Simulation summary

With r2SCAN meta-GGA, we obtain for an O atom (bonded to 2 In and 1 Ga; to 2 In, 1 Ga and 1 Zn without the defect; 3.52 Å from the defect) at an O vacancy (charge +2; the missing O was bonded to 1 In and 3 Zn; nearest metals In at 2.0 Å, Zn at 2.0 Å, Zn at 2.3 Å, Zn at 3.1 Å and Zn at 3.2 Å) in low-density a-InGaZnO4 (ρ = 4.75 g/cm³) (remark: such values missed their lab check; a learned potential made the glass) a quadrupole coupling C_Q of ¹⁷O of 4.59 MHz and a field-gradient asymmetry η of 0.42.

Calculations on randomly placed interstitial O atoms in RhAl [Pm-3m] (2.8 per 100 lattice sites) with DFT (PBEsol) yield a root-mean-square displacement of the atoms from their lattice sites of 0.11 Å, a largest principal strain against the perfect crystal at equal volume (in any cell, uncertain by up to 2 points) of 1.1 %, a mean number of Al neighbors of an interstitial of 2 and a mean number of Rh neighbors of an interstitial of 1.8.

With PBEsol on r2SCAN geometries, we obtain for the model's 49 O atoms bonded to three Hf in the monoclinic HfO2(001) in a stack of Ti3AlC(001)/monoclinic HfO2(001)/Ti3AlC(001) (remark: atoms' shifts narrowly missed their lab check; one small model of the interface; the stack's own moments are left out; the shift's zero is unsure by a few tenths of an eV) a mean initial-state O 1s binding-energy shift (relative to the mean line 3 to 5.5 Å from the metal in the monoclinic HfO2(001)) of -0.22 eV, a lowest initial-state O 1s binding-energy shift (relative to the mean line 3 to 5.5 Å from the metal in the monoclinic HfO2(001)) of -0.39 eV and a highest initial-state O 1s binding-energy shift (relative to the mean line 3 to 5.5 Å from the metal in the monoclinic HfO2(001)) of 0.00 eV.

Calculations on O_i defect in amorphous In-Ga-Zn oxide, cation ratio In:Ga:Zn = 1:1:2 (at a site where it rests at charge 0 as a peroxide ion, with O bonded to Ga at 2.14 Å, Zn at 2.16 Å, In at 2.22 Å, and O bonded to Ga at 1.91 Å, Zn at 2.10 Å, Zn at 2.11 Å) with r2SCAN meta-GGA (remark: a learned potential made the glass; not checked against measurements, and a related check on crystals missed; the RPA puts such levels lower in energy; one site in one model) yield a transition level below conduction band (0/-2) of 0.66 eV.

Calculations on Te on Si's site in diamond cubic Si [Fd-3m] (charge +1, spin 1/2, about Td symmetry, nucleus: Si with 4 Si at 2.36 Å, 5.91 Å from the atom with the most spin, mean of 12 alike) with PBEsol on HSE06 geometries (remark: probably depends on the cell's size; sensitive to the k-mesh) yield a net spin on the atom (in its Voronoi cell) of 0.003 electrons.

With ωB97M-V//ωB97X-D3(BJ), we obtain for the gas-phase dissociation ScCl3(NHMe2)⁺ (in loosely held pieces) → ScCl3⁺ + HNMe2 (remark: not checked against measurements) a dissociation energy at 0 K of 3.22 eV.

With HSE06 + Boltzmann transport with a constant mean free path, we obtain for YHg [Pm-3m] (DFT-r2SCAN optimised crystal structure) (remark: not checked against measurements) a transverse orbital magnetoresistance Δρ/ρ (averaged over three axes, with field times mean free path at 100 T nm) of 1.1 %, a transverse orbital magnetoresistance Δρ/ρ (averaged over three axes, with field times mean free path at 1000 T nm) of 24 %, a longitudinal orbital magnetoresistance Δρ/ρ (averaged over three axes, with field times mean free path at 100 T nm) of 0.19 % and a longitudinal orbital magnetoresistance Δρ/ρ (averaged over three axes, with field times mean free path at 1000 T nm) of 3.9 %.

Calculations on an Al atom (bonded to 3 N, and to O of the surface) of intact adsorbed Al(NMe2)3 on amorphous Al2O3 with 7.2 OH per nm² (coverage 0.90 per nm²) with HSE06 ΔSCF on r2SCAN+rVV10 geometries (remark: not checked against measurements; one small patch, and a learned potential made the glass; the surface is metastable, as it has a lower form; at best metastable, as a reacted form is lower; a bond of the surface opens) yield a core-level Al 2p3/2 binding-energy shift (relative to Al bonded to 3 N in gaseous Al(NMe2)3) of 0.17 eV.